Crystal, Case, Functional, Remark, Harmonic free energy of adsorption at 10 Pa (200 °C) [eV], Harmonic free energy of adsorption at 10 Pa (300 °C) [eV], Harmonic free energy of adsorption at 10 Pa (400 °C) [eV]
CF₂O on W(110), -, rev-vdW-DF2, "this method missed its lab check on binding energies; some starts fell apart, so it may be short-lived", -0.10, 0.15, 0.40
MeCpH adsorbed on Si-terminated PtSi(011) (axes b < a < c), MeCpH: 1-methylcyclopentadiene, r²SCAN+rVV10//rev-vdW-DF2, the same calculation in rev-vdW-DF2 missed its lab check on binding energies, -1.09, -0.79, -0.50
Cu(Me-amd) adsorbed on Al-terminated θ-CuAl2(001), "Me-amd: N,N'-dimethylacetamidinate", RPBE//rev-vdW-DF2, "the same calculation in rev-vdW-DF2 missed its lab check on binding energies; some starts fell apart, so it may be short-lived", -1.82, -1.51, -1.20
molecularly adsorbed H(acac) on Mo(321), Hacac: acetylacetone (enol), RPBE//rev-vdW-DF2, the same calculation in rev-vdW-DF2 missed its lab check on binding energies, 0.04, 0.34, 0.63
CH₂CO on Ni(111), -, optB88-vdW//rev-vdW-DF2, the same calculation in rev-vdW-DF2 missed its lab check on binding energies, -0.02, 0.24, 0.51
SiCl₂* on Si-terminated C54-TiSi₂(111), -, optB88-vdW//rev-vdW-DF2, the same calculation in rev-vdW-DF2 missed its lab check on binding energies, -0.62, -0.37, -0.12
SiI₃CH₂CHCH₂ on Si-terminated NiSi₂(111), -, rev-vdW-DF2, this method missed its lab check on binding energies, 0.29, 0.61, 0.94
CH₃Cl adsorbed on the Al-terminated (110) surface of γ-TiAl, -, optB88-vdW//rev-vdW-DF2, the same calculation in rev-vdW-DF2 missed its lab check on binding energies, 0.66, 0.86, 1.05
Cl adatom on the Si-terminated (110) surface of Mo₅Si₃, -, RPBE//rev-vdW-DF2, the same calculation in rev-vdW-DF2 missed its lab check on binding energies, -2.33, -2.12, -1.91
SiI₂ adsorbed on Si-terminated IrSi(011) (axes b < a < c), -, optB88-vdW//rev-vdW-DF2, the same calculation in rev-vdW-DF2 missed its lab check on binding energies, -1.87, -1.59, -1.32
c-CH₂CH₂CH₂CHCH/Ir(211), -, RPBE//rev-vdW-DF2, the same calculation in rev-vdW-DF2 missed its lab check on binding energies, 0.28, 0.56, 0.83
F* on Ru(0001), -, optB88-vdW//rev-vdW-DF2, the same calculation in rev-vdW-DF2 missed its lab check on binding energies, -3.26, -3.06, -2.86